At the r2SCAN meta-GGA level, In in dilute solid solution in Al$_2$Hf$_6$N [Fm-3m] shows a heat of solution of In of -0.85 eV, a heat of solution of In at saturation of -0.15 eV and a change of volume by one atom of In of 4.1 Å³.
According to r2SCAN meta-GGA, In in dilute solid solution in PdCo$_8$ [I4/mmm] has a heat of solution of In of 0.61 eV, a heat of solution of In at saturation of 2.53 eV and a change of volume by one atom of In of 3.0 Å³.
According to r2SCAN meta-GGA, In in dilute solid solution in fluorite-type CoSi$_2$ has a heat of solution of In of 1.87 eV, a heat of solution of In at saturation of 1.87 eV, a change of volume by one atom of In of 10.6 Å³ and a binding energy of In with a vacancy of 0.91 eV.
According to r2SCAN meta-GGA, a dilute In solute in Mn2FeGe5 [P-4n2] has a heat of solution of In of 0.27 eV, a heat of solution of In at saturation of 0.27 eV and a change of volume by one atom of In of 10.2 Å³.
According to r2SCAN meta-GGA, In in dilute solid solution in Ti$_3$SiN [Cmcm] has a heat of solution of In of 0.05 eV, a heat of solution of In at saturation of 0.61 eV and a change of volume by one atom of In of 8.6 Å³.
According to r2SCAN meta-GGA, a dilute In solute in PtGe64 [R-3m] has a heat of solution of In of 0.20 eV, a heat of solution of In at saturation of 0.60 eV and a change of volume by one atom of In of 10.5 Å³.
According to r2SCAN meta-GGA, In in dilute solid solution in AlTi$_4$C$_3$ [P6$_3$/mmc] has a heat of solution of In of -0.38 eV, a heat of solution of In at saturation of 0.03 eV and a change of volume by one atom of In of 3.6 Å³.
According to r2SCAN meta-GGA, In in dilute solid solution in CuAl2-type FeGe$_2$ has a heat of solution of In of 0.30 eV, a heat of solution of In at saturation of 0.30 eV and a change of volume by one atom of In of 7.4 Å³.
According to r2SCAN meta-GGA, In in dilute solid solution in Ti$_3$GaN$_2$ [P6$_3$/mmc] has a heat of solution of In of -0.10 eV, a heat of solution of In at saturation of 0.19 eV and a change of volume by one atom of In of 4.9 Å³.
At the r2SCAN meta-GGA level, In in dilute solid solution in Au$_4$Ag$_5$ [I4/mmm] shows a heat of solution of In of -0.32 eV, a heat of solution of In at saturation of 0.13 eV, a change of volume by one atom of In of 3.8 Å³ and a binding energy of In with a vacancy of 0.19 eV.
At the r2SCAN meta-GGA level, In in dilute solid solution in Mo$_5$C$_2$ [C2/c] shows a heat of solution of In of 1.50 eV, a heat of solution of In at saturation of 1.57 eV and a change of volume by one atom of In of 5.2 Å³.